First-principles data

crystal	method	remark	result
single silver atom on the (0001) face of titanium	transition-state theory on RPBE with PBEsol's prefactor	the same calculation in r2SCAN+rVV10 missed its lab check on barriers; only a scale, as the barrier is under 3 kT	single-path hopping rate in the most favorable direction at 25 °C 4.6e+11 s⁻¹; single-path hopping rate in the most favorable direction at 100 °C 5.9e+11 s⁻¹; single-path hopping rate in the most favorable direction at 250 °C 7.9e+11 s⁻¹; single-path hopping rate in the most favorable direction at 400 °C 9.3e+11 s⁻¹
Mo/Ru(0001) (single adatom, 1.5% biaxial compression)	transition-state theory on RPBE with r2SCAN+rVV10's prefactor	not checked against measurements	single-path hopping rate in the most favorable direction at 25 °C 1800 s⁻¹; single-path hopping rate in the most favorable direction at 100 °C 130000 s⁻¹; single-path hopping rate in the most favorable direction at 250 °C 1.7e+07 s⁻¹; single-path hopping rate in the most favorable direction at 400 °C 2.5e+08 s⁻¹
a single Cu adatom on Mo(110) with Ni in a quarter of its top layer	transition-state theory on PBEsol with r2SCAN+rVV10's prefactor	not checked against measurements; the added element's arrangement is assumed	single-path hopping rate in the most favorable direction at 25 °C 1500 s⁻¹; single-path hopping rate in the most favorable direction at 100 °C 110000 s⁻¹; single-path hopping rate in the most favorable direction at 250 °C 1.5e+07 s⁻¹; single-path hopping rate in the most favorable direction at 400 °C 2.2e+08 s⁻¹
single Ru adatom on the Co(0001) surface whose outermost layer is one-quarter Sn	transition-state theory on r2SCAN+rVV10 with RPBE's prefactor	not checked against measurements; the added element's arrangement is assumed	single-path hopping rate in the most favorable direction at 25 °C 0.25 s⁻¹; single-path hopping rate in the most favorable direction at 100 °C 98 s⁻¹; single-path hopping rate in the most favorable direction at 250 °C 88000 s⁻¹; single-path hopping rate in the most favorable direction at 400 °C 3.8e+06 s⁻¹
single Al adatom on a clean TiN(111) slab terminated by Ti	transition-state theory on r2SCAN+rVV10 with rev-vdW-DF2's prefactor	this method missed its lab check on barriers; the program warned about an electronic state; the slab's magnetism may be an artefact; only a scale, as the barrier is under 3 kT	single-path hopping rate in the most favorable direction at 400 °C 3.8e+11 s⁻¹
single W adatom on one layer of pseudomorphic Ru on Rh(111)	transition-state theory on PBEsol	not checked against measurements; the added element's arrangement is assumed	single-path hopping rate in the most favorable direction at 25 °C 970 s⁻¹; single-path hopping rate in the most favorable direction at 100 °C 74000 s⁻¹; single-path hopping rate in the most favorable direction at 250 °C 1e+07 s⁻¹; single-path hopping rate in the most favorable direction at 400 °C 1.6e+08 s⁻¹
a single Nb adatom on one layer of pseudomorphic Nb on Ta(110)	transition-state theory on PBEsol with r2SCAN+rVV10's prefactor	not checked against measurements; functionals disagree on its spin; the added element's arrangement is assumed	single-path hopping rate in the most favorable direction at 25 °C 2.3e+07 s⁻¹; single-path hopping rate in the most favorable direction at 100 °C 2.2e+08 s⁻¹; single-path hopping rate in the most favorable direction at 250 °C 3e+09 s⁻¹; single-path hopping rate in the most favorable direction at 400 °C 1.3e+10 s⁻¹
single Au adatom on Si(100)-(2×1):Cl (1 Cl per Si dimer atom)	transition-state theory on rev-vdW-DF2 with r2SCAN+rVV10's prefactor	the same calculation in r2SCAN+rVV10 missed its lab check on barriers; it lies within the top layers, so is no ordinary adatom	single-path hopping rate in the most favorable direction at 25 °C 2.1e+09 s⁻¹; single-path hopping rate in the most favorable direction at 100 °C 6.8e+09 s⁻¹; single-path hopping rate in the most favorable direction at 250 °C 2.6e+10 s⁻¹